DFT results

polar orthorhombic (Pca21) ZrO2 with Ga on 6.25% of the cation sites and Nb on 6.25% of the cation sites, stress-free, one quasi-random Zr28Ga2Nb2O64 cell, lowest unconstrained path found for polarization reversal in 32 formula units
functional: DFT (LDA)
remark: not checked against measurements
ferroelectric switching energy barrier: 17.0 meV per formula unit